the aqueous cleavage of the Si-N bond of Si(NH2)3-NH2 (a cluster model of silicon nitride) by water (helped by H3PO4), 3 further explicit waters, etchant at 1 mol/L, associative path; LC-ωPBE-D3(BJ)/SMD//B3LYP-D4 (remark: this method missed its lab check); Gibbs energy of the fourth transition state relative to the separated reactants (Si-N breaks, 25 °C): -40.8 kJ/mol; Gibbs energy of the product complex relative to the separated reactants (25 °C): -138.5 kJ/mol
H atom adsorbed on the Si-terminated NiSi₂(111) surface; optB88-vdW//rev-vdW-DF2 (remark: the same calculation in rev-vdW-DF2 missed its lab check); formation energy (against H2(g)): -0.30 eV
clean (0001) surface of ruthenium, surface Ru atom (bonded to 9 Ru, and to O of the adsorbate; level with the adsorbate-free surface's top heavy atom; one of 3 alike) beside intact adsorbed O2, 0.99 nm⁻² coverage; r2SCAN ΔSCF on r2SCAN+rVV10 geometries (remark: at best metastable, as a reacted form is lower); core-level Ru 3d5/2 binding energy (from the Fermi level, calibrated to one measured line): 279.81 eV; core-level Ru 3d5/2 binding-energy shift (relative to the substrate's own line): -0.19 eV; initial-state part of the Ru 3d5/2 shift (relative to the substrate's own line): -0.11 eV; final-state (screening) part of the Ru 3d5/2 shift (relative to the substrate's own line): -0.08 eV
added Tl atom in a-SiO₂, defect charge +1, E_F at mid-gap, mean over cells (lowest-energy site in each); r2SCAN+rVV10 on r2SCAN geometries (remark: not checked against measurements; a learned potential made the glass); solution energy (against bulk Tl): -0.27 eV; solution energy (against a free Tl atom): -2.62 eV